According to HSE06 on r²SCAN geometries, a Ga atom (bonded to 4 O; 3.79 Å from the defect) at interstitial H (charge -1; as H on metal; nearest metals Zn at 1.7 Å, In at 1.9 Å, Ga at 3.1 Å, Ga at 3.4 Å and Zn at 3.4 Å) in amorphous InGaZnO4 of low density (5.53 g/cm³) (remark: such values missed their lab check; a learned potential made the glass; usually not the lowest form at this charge) has a nuclear quadrupole coupling constant C_Q of ⁷¹Ga of -24.3 MHz.